[r²SCAN+rVV10] rhombohedral K2Ca(SeO3)2 in R-3m, No. 166: atomic volume = 16.2 Å³ per atom